Computed values

solid Pb(C9H10NS2)2 (C9H10NS2 has SMILES CN(Cc1ccccc1)C(=S)[S-]), 2 formula units per primitive cell of the P2/c molecular crystal | rev-vdW-DF2 | lowest optical phonon wavenumber at Γ 19 cm-1